Simulation summary

Q: What does r2SCAN give for Ge3O8Zn2 (No. 12) (at 300 K)?
A: The median free path (heat carriers) is 68 nm, the median speed (heat carriers) is 4.1 km/s and the median lifetime (heat carriers) is 15 ps.